- Nb₁₃Ta₆Bi₄O₁₃ (P4mm, #99), gap: HSE06: r²SCAN, with independent particles absorber thickness for OD = 3 at λ = 193 nm 50 nm, thin-film refractive index (n) at λ = 193 nm 1.67, imaginary part of the film's refractive index at 193 nm 2.16
- A15 SnTa₃, gap: HSE06: PBEsol, with independent particles absorber thickness for OD = 3 at λ = 193 nm 48 nm, thin-film refractive index (n) at λ = 193 nm 1.77, imaginary part of the film's refractive index at 193 nm 2.23
- NbTaHg₂S₄ (Pm, #6), gap: HSE06: r²SCAN+rVV10, with independent particles absorber thickness for OD = 3 at λ = 193 nm 52 nm, thin-film refractive index (n) at λ = 193 nm 2.02, imaginary part of the film's refractive index at 193 nm 2.04
- ZnAs₂Cl₂ (R3̄m, #166), gap: HSE06: r²SCAN with the gap of HSE06, with independent particles absorber thickness for OD = 3 at λ = 193 nm 83 nm, thin-film refractive index (n) at λ = 193 nm 2.16, imaginary part of the film's refractive index at 193 nm 1.26
- CuIrY (Imma, #74), gap: HSE06: r²SCAN, with independent particles absorber thickness for OD = 3 at λ = 193 nm 57 nm, thin-film refractive index (n) at λ = 193 nm 1.38, imaginary part of the film's refractive index at 193 nm 1.92
- Pd₃Ca₆SrO₁₂ (C2, #5), gap: HSE06: r²SCAN with the gap of HSE06, with independent particles absorber thickness for OD = 3 at λ = 193 nm 88 nm, thin-film refractive index (n) at λ = 193 nm 2.25, imaginary part of the film's refractive index at 193 nm 1.18
- Ba₂OSe (Pmmn, #59), gap: HSE06: r²SCAN+rVV10 with the gap of HSE06, with independent particles absorber thickness for OD = 3 at λ = 193 nm 82 nm, thin-film refractive index (n) at λ = 193 nm 2.21, imaginary part of the film's refractive index at 193 nm 1.27
- GaIn₄Ru₂₀Sc₁₅ (I4/m, #87), gap: HSE06: r²SCAN, with independent particles absorber thickness for OD = 3 at λ = 193 nm 46 nm, thin-film refractive index (n) at λ = 193 nm 1.26, imaginary part of the film's refractive index at 193 nm 2.42
- Hf4NbPtBi2 (I4/mcm), gap: HSE06: r²SCAN, with independent particles absorber thickness for OD = 3 at λ = 193 nm 41 nm, thin-film refractive index (n) at λ = 193 nm 2.02, imaginary part of the film's refractive index at 193 nm 2.56
- Al₄Ir₃Ba (P4/mmm, #123), gap: HSE06: r²SCAN, with independent particles absorber thickness for OD = 3 at λ = 193 nm 93 nm, thin-film refractive index (n) at λ = 193 nm 1.22, imaginary part of the film's refractive index at 193 nm 1.19
- Fe₅W₄B₆ (P4/mbm, #127), gap: HSE06: r²SCAN, with independent particles absorber thickness for OD = 3 at λ = 193 nm 48 nm, thin-film refractive index (n) at λ = 193 nm 2.07, imaginary part of the film's refractive index at 193 nm 2.17
- AlTa₅Sb₂ (I4/mcm, #140), gap: HSE06: PBEsol, with independent particles absorber thickness for OD = 3 at λ = 193 nm 43 nm, thin-film refractive index (n) at λ = 193 nm 2.41, imaginary part of the film's refractive index at 193 nm 2.41